non-crystalline InGaZnO$_{4}$ formed by cooling at 3 kelvin per picosecond, O atom (neighbours Ga at 1.85 Å (which has 5 O), Zn at 2.08 Å (4 O), In at 2.16 Å (6 O), In at 2.19 Å (6 O)), quenched structure 4, no defects, broadening of 1 eV, energy axis shifted so the ZnO peak matches experiment by r2SCAN with half a core hole (remark: not checked against measurements; a learned potential made the glass) => peak cross-section of the O K-edge absorption (1st of 3 peaks) 1.29 Mb, peak cross-section of the O K-edge absorption (2nd of 3 peaks) 1.02 Mb, peak cross-section of the O K-edge absorption (3rd of 3 peaks) 0.58 Mb